Computed values

amorphous Al₂O₃ with 7.2 OH groups/nm², surface Al atom (bonded to 4 O; 2.9 Å below the adsorbate-free surface's top heavy atom) beside reacted CF2 (turned into CH2F2O (with H2O from the slab, with no bond to the surface)), coverage 0.90 per nm² | PBEsol ΔSCF on r2SCAN+rVV10 geometries (remark: its lab check passed, but had no case like this; one small patch, and a learned potential made the glass; the surface is metastable, as it has a lower form; its calibration, in a metal, may not carry over; other products may be lower) | Al 2p3/2 XPS peak position on a binding-energy scale zeroed at the adsorbate-free surface's vacuum level and calibrated with one measured line: 79.31 eV
bare (110) face of RuAl, surface Al atom (bonded to 6 Ru and 3 Al, and to Si of the adsorbate; 0.1 Å below the adsorbate-free surface's top heavy atom; one of 2 alike) beside intact adsorbed SiH3, coverage 1.00 per nm² | r2SCAN ΔSCF on r2SCAN+rVV10 geometries (remark: its lab check passed, but had no case like this; partly dissociated, with a bond stretched by over 18%; its calibration, in a metal, may not carry over; at best metastable, as a reacted form is lower) | Al 2p3/2 binding energy (referenced to the Fermi level, calibrated to one measured line): 71.64 eV
bare (110) face of NiAl, surface Al atom (bonded to 6 Ni and 3 Al, and to Cl of the adsorbate; 0.2 Å above the adsorbate-free surface's top heavy atom; one of 4 alike) beside reacted SnCl4 (split into Cl3Sn (on Al and Ni) and Cl (on Al and Ni)), coverage 1.08 per nm² | PBEsol ΔSCF on r2SCAN+rVV10 geometries (remark: its lab check passed, but had no case like this; its calibration, in a metal, may not carry over; other products may be lower) | Al 2p3/2 binding energy (referenced to the Fermi level, calibrated to one measured line): 72.83 eV
bare (10-10) face of AlN, surface Al atom (bonded to 3 N, and to C of the adsorbate; 0.2 Å above the adsorbate-free surface's top heavy atom) beside reacted SiMe3(NMe2) (split into C4H12NSi (on Al and N) and CH3 (on Al)), coverage 1.08 per nm² | HSE06 ΔSCF on r2SCAN+rVV10 geometries (remark: its lab check passed, but had no case like this; its calibration, in a metal, may not carry over; other products may be lower) | Al 2p3/2 XPS peak position on a binding-energy scale zeroed at the adsorbate-free surface's vacuum level and calibrated with one measured line: 77.87 eV